DFT results

[GGA-PBEsol] Ta5Ti3C8 (No. 21), neutral carbon vacancy (VC) (site 3 of 3), supercell of 32 atoms: DOS within ~0.4 eV of E_F = 0.299 states/eV per atom
[GGA-PBEsol] Ti4As3 (I-43d), neutral Ti interstitial, 28-atom cell, As-rich: ΔE_f = 4.97 eV
[r²SCAN] FeCo4Pt6Cu (No. 25): formation energy = -0.19 eV atom⁻¹
[HSE] V4AuCuC2 (P-6m2), Pt substituting for Cu, 1 in 4: DOS within ~0.4 eV of E_F = 0.406 states/eV per atom
[LDA] Y3PSb2 (I4/mmm) (remark: doubtful: it includes the strain energy of another functional's geometry): formation energy = -1.34 eV atom⁻¹
[GGA-PBEsol] Ca2MgPt2, thin film exposing the (100) face, about 9 Å thick, with cadmium in place of the outermost calcium: mean nearest-neighbor separation = 2.684 Å, vertical height h between the lowest and highest atoms = 6.559 Å, d_NN between a substituted site and the rest of the film = 2.792 Å
[r2SCAN+SOC] Au4Al3 (No. 139): average volume per atom = 16.3 Å^3/atom
[MACE-MPA-0 (machine-learned potential)] Co3Cu (No. 156): bulk modulus = 178 GPa
[HSE] SrZn3Ga2 (No. 191), neutral gallium vacancy (VGa), supercell of 36 atoms: DOS within ~0.4 eV of E_F = 0.274 states/eV per atom
[r2SCAN+rVV10] HfTiFe2Ir2Ga2 (No. 115), substitutional tin impurity at the gallium site (SnGa) (site 1 of 2), 1/8 substitution (remark: doubtful): total spin magnetic moment of the cell = 0.960 Bohr magnetons, maximum site-projected spin moment = 1.233 Bohr magnetons
[LDA] In2Ga3As3Sb2 (Imm2), (100) surface, 8.5 Å film: theoretical minimum direct energy gap = 0.769 eV
[r²SCAN] ZrTiSn, thin film exposing the (001) face, film thickness ~8 Å, plane indexed on the ordered lattice, Ga replacing the outermost Sn atoms: theoretical E_gap = 0.00 eV
[r²SCAN] Ag2GeTe3(010) surface (No. 9), 13.3 Å slab: surface energy γ = 0.28 J/m2
[MEAM (force field)] FeNi4(100) surface (No. 12), 3.6 Å slab: surface energy γ = 2.03 J/m2
[BEEF-vdW] Ca3PdIn3Sn2(10-10) surface (No. 189), 6.5 Å slab: work function Φ = 3.85 eV
[PBEsol+DMFT] MoPb3O8 (No. 71): largest lasting magnetic moment of any d shell in the paramagnetic regime = 0.101 Bohr magnetons, largest unscreened (instantaneous) d-shell local moment = 1.570 Bohr magnetons, quasiparticle mass renormalization = 1.044
[GGA-PBEsol] TaMn5Al4 (P4/mmm): average volume per atom = 12.7 Å^3/atom
[r²SCAN] ZrSnS3Se (No. 44), substitutional gallium impurity at the tin site (GaSn), 1/4 substitution: theoretical largest gap near E_F = 0.250 eV, theoretical HOMO-LUMO energy gap ΔE_HL = 0.000 eV
[HSE] TiTaCu(100) surface (No. 129), 9.5 Å slab: theoretical E_gap = 0.00 eV
[GGA-PBEsol] NaMnSi2O6(110) surface (No. 15), 12.6 Å slab (remark: doubtful: the gap is so narrow that the bands may be crossed or inverted): theoretical E_gap = 0.11 eV
[HSE] MgRh2 (P63/mmc), (10-10) surface, 4.4 Å film: DOS within ~0.2 eV of E_F = 0.603 states/eV per atom
[HSE] Rb2YScS4, thin film exposing the (11-20) face, about 8 Å thick, with sodium in place of the outermost rubidium: CBM depth below vacuum = 1.55 eV
[r²SCAN] Ba2PdSe (R-3m), (11-20) surface, 4.6 Å film: CBM depth below vacuum = 1.94 eV
[optB88-vdW] ZrNb3CN3 (No. 156): DOS within ~0.4 eV of E_F = 0.385 states/eV per atom
[GGA-PBEsol] IrCo4Pt(11-20) surface (No. 164), 7.8 Å slab: surface energy γ = 2.65 J/m2
[r²SCAN] Y2Sc2CSb2 (I4/mmm), neutral Y vacancy, 35-atom cell: displacement d_max of the most displaced host atom = 0.204 Å
[vdW-DF-C09] CaTiGeO5 (No. 15), substitutional gallium impurity at the germanium site (GaGe), 1/4 substitution: total spin magnetic moment of the cell = 1 Bohr magnetons, maximum site-projected spin moment = 0.263 Bohr magnetons
[optB86b-vdW] WTiSiGe3(100) surface (No. 5), 10.5 Å slab: DOS within ~0.2 eV of E_F = 0.506 states/eV per atom
[GGA-PBEsol] NbNi17 (No. 12), middle impurity pair: shortest Nb–Nb distance = 3.494 Å
[vdW-DF] MnZn2WO6 (No. 146), substitutional bismuth impurity at the manganese site (BiMn), 1/4 substitution (remark: not the ground state; doubtful: it includes the strain energy of another functional's geometry): substitution energy E_sub = 3.04 eV
[GGA-PBEsol] SrPtCuAs2 (No. 129): softest optical mode frequency at q = 0 (negative if unstable) = 43.31 cm⁻¹
[GGA-PBEsol] CaLaPd4Ga2(11-20) surface (No. 187), 8.7 Å slab: work function Φ = 3.68 eV